* H-modified Si(100) (8.5 H atoms/nm² added to the clean p(2×2) buckled-dimer surface), recoil ejection of H from the surface, kick along the outward normal to the H atom, which has 1 H-Si bond to the surface and is outermost, 1.18 nm² cell at 0 K: r²SCAN molecular dynamics (remark: this method missed its lab check on differences between elements' cohesive energies) Eth for recoil ejection 3.61 eV, ratio of the threshold recoil energy Tth to the fixed-atom removal energy E_rem 1.03